DFT results

- a-In–Ga–Zn–O with cation ratio In:Ga:Zn = 2:3:1, In atom (bonded to 5 O; 2.74 Å from the defect) at an O vacancy holding two H (charge +2; as one H on metal and a hydroxyl; the missing O was bonded to 2 In and 2 Ga; nearest metals Ga at 1.9 Å, Ga at 2.4 Å, In at 2.5 Å, In at 3.0 Å and In at 3.4 Å): DFT (r2SCAN) (remark: such values missed their lab check, which had only other elements; a learned potential made the glass) ¹¹⁵In nuclear quadrupole coupling constant (C_Q) 227 MHz, ηQ 0.58
- low-density amorphous InGaZnO4 (4.75 g/cm³), In atom (with a share of the trapped electrons; neighbours O at 2.12, 2.17 and 2.22 Å; H at 2.22 Å; nearest metal In at 2.92 Å; 1.65 Å from the defect) at an O vacancy holding one H (charge -1; as H on metal; the missing O was bonded to 3 In; nearest metals In at 1.7 Å, In at 1.7 Å, In at 2.2 Å, Zn at 3.1 Å and Zn at 3.3 Å): DFT (r2SCAN) (remark: such values missed their lab check, which had only other elements; a learned potential made the glass; it may ionize in a larger cell; metals trap two of the electrons, and in HSE06 such forms are almost never as stable as charge +1; the sign means little, as η is near 1) ¹¹⁵In nuclear quadrupole coupling constant (C_Q) -307 MHz, ηQ 0.96
- a-In–Ga–Zn–O with cation ratio In:Ga:Zn = 3:1:1, In atom (bonded to 5 O; 3.71 Å from the defect) at an O vacancy with one H 2.9 Å away (charge -1; as H on metal; the missing O was bonded to 2 In, 1 Ga and 1 Zn; the metals nearest to the vacant site are In at 1.4 Å, Ga at 1.7 Å, In at 2.5 Å, Zn at 2.5 Å and In at 3.6 Å): LAK on r2SCAN geometries (remark: such values missed their lab check, which had only other elements; a learned potential made the glass; metals trap two of the electrons, and in HSE06 such forms are almost never as stable as charge +1) ¹¹⁵In nuclear quadrupole coupling constant (C_Q) 177 MHz
- amorphous In-Zn-O with In:Zn = 1:5, In atom (bonded to 5 O and 1 H; to 6 O without the defect; 2.00 Å from the defect) at an O vacancy holding one H (charge +1; as H on metal; the missing O was bonded to 2 In and 1 Zn; nearest metals Zn at 2.0 Å, In at 2.1 Å, In at 2.5 Å, Zn at 2.8 Å and Zn at 3.2 Å): DFT (r2SCAN) (remark: such values missed their lab check, which had only other elements; a learned potential made the glass) ¹¹⁵In nuclear quadrupole coupling constant (C_Q) -154 MHz, ηQ 0.38
- a-In–Ga–Zn–O with cation ratio In:Ga:Zn = 1:3:2, In atom (with a share of the trapped electrons; neighbours O at 2.15, 2.26, 2.30, 2.37 and 2.62 Å; nearest metal In at 2.90 Å; 2.84 Å from the defect) at interstitial H (charge -1; as a hydroxyl; nearest metals Zn at 2.6 Å, Zn at 2.7 Å, Ga at 2.7 Å, In at 2.8 Å and Ga at 2.9 Å): HSE06 on r2SCAN geometries (remark: such values missed their lab check, which had only other elements; a learned potential made the glass; metals trap two of the electrons, and in HSE06 such forms are almost never as stable as charge +1) ¹¹⁵In nuclear quadrupole coupling constant (C_Q) -327 MHz, ηQ 0.70
- amorphous In-Zn oxide (In:Zn = 2:1), In atom (bonded to 5 O; to 6 O without the defect; 2.23 Å from the defect) at an O vacancy (charge +2; the missing O was bonded to 3 In; nearest metals In at 1.9 Å, In at 2.2 Å, In at 2.5 Å, In at 3.0 Å and In at 3.2 Å): LAK on r2SCAN geometries (remark: such values missed their lab check, which had only other elements; a learned potential made the glass) ¹¹⁵In nuclear quadrupole coupling constant (C_Q) 271 MHz
- amorphous In-Ga-Zn oxide (In:Ga:Zn = 5:1:3), In atom (neighbours O at 2.12, 2.14, 2.18, 2.19, 2.44 and 2.59 Å; nearest metal Zn at 3.31 Å; 2.68 Å from the defect) at interstitial H (charge +1; as a hydroxyl; nearest metals In at 2.6 Å, In at 2.6 Å, In at 2.7 Å, In at 2.7 Å and In at 2.8 Å): DFT (r2SCAN) (remark: such values missed their lab check, which had only other elements; a learned potential made the glass) ¹¹⁵In nuclear quadrupole coupling constant (C_Q) -190 MHz, ηQ 0.42
- amorphous In2O3, In atom (bonded to 5 O; 3.48 Å from the defect) at an O vacancy with one H 2.8 Å away (charge -1; as H on metal; the missing O was bonded to 4 In; the metals nearest to the vacant site are In at 1.8 Å, In at 2.1 Å, In at 2.1 Å, In at 2.6 Å and In at 3.7 Å): LAK on r2SCAN geometries (remark: such values missed their lab check, which had only other elements; a learned potential made the glass; it may ionize in a larger cell; metals trap two of the electrons, and in HSE06 such forms are almost never as stable as charge +1) ¹¹⁵In nuclear quadrupole coupling constant (C_Q) -223 MHz